Calculated properties

## Ag4SSeSi2Te4 in Cm
HSE results
mean distance from Se to its 4 nearest neighbours: 2.555 Å
mean distance from S to its 4 nearest neighbours: 2.446 Å

## Bi2Br2Ca2SeTe3 in Cm
r²SCAN results
mean distance from Se to its 4 nearest neighbours: 2.977 Å
mean distance from Te to its 4 nearest neighbours: 3.121 Å

## Cd3HgS3Se in Amm2
r²SCAN results
mean distance from Se to its 4 nearest neighbours: 2.644 Å

## Ag2BeSeSiTe3 in P1
HSE results
mean distance from Se to its 4 nearest neighbours: 2.490 Å